Calculated properties

Calculations on AuGa (space group P63/mmc) (spin polarization neglected) with DFT (r2SCAN) yield a density ρ of 11.75 g cm⁻³, an E_coh of 3.26 eV atom⁻¹ and a total DOS at the Fermi energy of 0.315 per eV per atom.

With DFT (r2SCAN), we obtain for La12ZrPd12Sn11 (space group Amm2) a density ρ of 8.27 g cm⁻³, a decomposition energy (negative if stable) of 32 meV/atom, an E_coh of 4.76 eV atom⁻¹ and a total DOS at the Fermi energy of 0.33 per eV per atom.

With DFT (r2SCAN), we obtain for Ta3Co2OsN (space group Fd-3m) (no spin) a density ρ of 15.79 g cm⁻³, an E_coh of 7.14 eV atom⁻¹ and a total DOS at the Fermi energy of 0.465 per eV per atom.

Calculations on TaCrMnSi6 (space group I4mm) with DFT (r2SCAN) yield a density ρ of 6.67 g cm⁻³, a decomposition energy (negative if stable) of 77 meV/atom, an E_coh of 4.99 eV atom⁻¹ and a total DOS at the Fermi energy of 0.24 per eV per atom.

Calculations on Sc2PN (space group P63/mmc) with DFT (r2SCAN) yield a density ρ of 3.77 g cm⁻³, a decomposition energy (negative if stable) of 227 meV/atom, an E_coh of 5.77 eV atom⁻¹ and a total DOS at the Fermi energy of 0.19 per eV per atom.

With r2SCAN+U, we obtain for K3WO5 (space group P4/nmm) a density ρ of 3.45 g cm⁻³ and a decomposition energy (negative if stable) of 96 meV/atom.

Calculations on Ta6B4C5 (space group C2/m) (spin polarization neglected) with DFT (r2SCAN) yield a density ρ of 12.98 g cm⁻³, an E_coh of 7.92 eV atom⁻¹ and a total DOS at the Fermi energy of 0.271 per eV per atom.

With r2SCAN+rVV10, we obtain for CsPt3Ga4 (space group P4/mmm) a density ρ of 9.33 g cm⁻³, a decomposition energy (negative if stable) of 120 meV/atom, an E_coh of 4.37 eV atom⁻¹ and a total DOS at the Fermi energy of 0.36 per eV per atom.

With DFT (r2SCAN), we obtain for Ba2GaSnTaON2 (space group P4/nmm) a density ρ of 7.18 g cm⁻³, a decomposition energy (negative if stable) of 113 meV/atom, an E_coh of 5.19 eV atom⁻¹ and a total DOS at the Fermi energy of 0.08 per eV per atom.

Calculations on CoNiBeSi (space group P4/nmm) with DFT (r2SCAN) yield a density ρ of 6.66 g cm⁻³, a decomposition energy (negative if stable) of 2 meV/atom, an E_coh of 4.97 eV atom⁻¹ and a total DOS at the Fermi energy of 0.33 per eV per atom.

With DFT (LDA), we obtain for La6Rh5 (space group P-31m) a density ρ of 8.09 g cm⁻³, a decomposition energy (negative if stable) of 11 meV/atom and a total DOS at the Fermi energy of 0.43 per eV per atom.

With DFT (r2SCAN), we obtain for NdRuGeF (space group P4/nmm) a density ρ of 8.04 g cm⁻³, a decomposition energy (negative if stable) of 66 meV/atom and a total DOS at the Fermi energy of 0.35 per eV per atom.

With DFT (r2SCAN), we obtain for MnIrTe (space group F-43m) a density ρ of 10.67 g cm⁻³, an E_coh of 4.47 eV atom⁻¹ and a total DOS at the Fermi energy of 0.46 per eV per atom.

With DFT (r2SCAN), we obtain for Ba3Th20P24 (space group P-3m1) a density ρ of 7.50 g cm⁻³, an E_coh of 6.03 eV atom⁻¹ and a total DOS at the Fermi energy of 0.422 per eV per atom.

With DFT (r2SCAN), we obtain for MgZn4S5 (space group I-4m2) a density ρ of 3.67 g cm⁻³, a decomposition energy (negative if stable) of 14 meV/atom and an E_coh of 3.34 eV atom⁻¹.

Calculations on Ta3AsS6 (space group P63/mcm) with DFT-PBEsol yield a density ρ of 7.33 g cm⁻³, a decomposition energy (negative if stable) of 108 meV/atom and a total DOS at the Fermi energy of 0.20 per eV per atom.

Calculations on Zr3Pd2InN (space group Fd-3m) with DFT-PBEsol yield a density ρ of 8.82 g cm⁻³, a decomposition energy (negative if stable) of -1 meV/atom and a total DOS at the Fermi energy of 0.56 per eV per atom.

Calculations on SrLa8Zr7N16 (space group R-3m) with DFT (r2SCAN) yield a density ρ of 7.11 g cm⁻³, an E_coh of 6.34 eV atom⁻¹ and a total DOS at the Fermi energy of 0.241 per eV per atom.

Calculations on Pt2ZnAl (space group P4/mmm) with DFT (r2SCAN) yield a density ρ of 14.05 g cm⁻³, a decomposition energy (negative if stable) of 16 meV/atom, an E_coh of 4.97 eV atom⁻¹ and a total DOS at the Fermi energy of 0.22 per eV per atom.

With DFT (r2SCAN), we obtain for Mg8Ni7Ru2Rh7In8 (space group P-4m2) a density ρ of 8.41 g cm⁻³, a decomposition energy (negative if stable) of 35 meV/atom, an E_coh of 3.96 eV atom⁻¹ and a total DOS at the Fermi energy of 0.33 per eV per atom.

With DFT (r2SCAN), we obtain for Ca4LaPd15 (space group P4/mmm) a density ρ of 9.05 g cm⁻³, a decomposition energy (negative if stable) of 50 meV/atom, an E_coh of 4.27 eV atom⁻¹ and a total DOS at the Fermi energy of 0.62 per eV per atom.

With r2SCAN+U, we obtain for Co8O9 (space group P3m1) a density ρ of 5.29 g cm⁻³.

Calculations on CaSb2O4 (space group P42/mbc) with DFT (r2SCAN) yield a density ρ of 4.40 g cm⁻³, a decomposition energy (negative if stable) of 52 meV/atom and an E_coh of 4.62 eV atom⁻¹.

With r2SCAN+rVV10, we obtain for La4Pd2HfTe8 (space group I-4) a density ρ of 7.24 g cm⁻³, a decomposition energy (negative if stable) of 154 meV/atom and an E_coh of 4.87 eV atom⁻¹.

With DFT (r2SCAN), we obtain for Ac5Rh2O12 (space group C2/m) a density ρ of 8.05 g cm⁻³, a decomposition energy (negative if stable) of -16 meV/atom, an E_coh of 6.02 eV atom⁻¹ and a total DOS at the Fermi energy of 0.19 per eV per atom.

With r2SCAN+rVV10, we obtain for ZnC2O4·2H2O (space group C2/c) a density ρ of 2.72 g cm⁻³, a decomposition energy (negative if stable) of 36 meV/atom and an E_coh of 4.59 eV atom⁻¹.

With r2SCAN+rVV10, we obtain for PbCdTeO6 (space group P-31c) a density ρ of 7.59 g cm⁻³ and an E_coh of 3.84 eV atom⁻¹.

Calculations on Li2PdSn (space group F-43m) with DFT (r2SCAN) yield a density ρ of 6.24 g cm⁻³, a decomposition energy (negative if stable) of -28 meV/atom, an E_coh of 3.22 eV atom⁻¹ and a total DOS at the Fermi energy of 0.33 per eV per atom.

With r2SCAN+rVV10, we obtain for RaCu2TiS4 (space group P3121) a density ρ of 4.94 g cm⁻³, a decomposition energy (negative if stable) of 83 meV/atom and an E_coh of 4.68 eV atom⁻¹.

Calculations on Na2S2O7 (space group C2/c) with DFT (r2SCAN) yield a density ρ of 2.76 g cm⁻³ and an E_coh of 4.27 eV atom⁻¹. When Na2S2O7 (P-1) is measured, the density is 2.658 g/cm³ (298 K).

Calculations on Sc2HfSiO4(AsO4)2 (space group Imma) with DFT (r2SCAN) yield a density ρ of 5.22 g cm⁻³, a decomposition energy (negative if stable) of 32 meV/atom and an E_coh of 6.04 eV atom⁻¹.

Calculations on Mg10(CN2)9Cl2 (space group P-3m1) with r2SCAN+rVV10 yield a density ρ of 2.48 g cm⁻³, a decomposition energy (negative if stable) of 13 meV/atom and an E_coh of 5.42 eV atom⁻¹.